According to DFT (r2SCAN), Mg<sub>2</sub>Au<sub>3</sub>Ga (P-3m1) has an energy of formation of -0.45 eV per atom.

According to DFT (r2SCAN), the (0001) surface of FeCo6 (R-3) has a surface energy of 2.43 J/m².